DFT results

compound, space group, functional, volume [Å³/atom]
B2 IrAl, Pm-3m, DFT (PBEsol), 13.4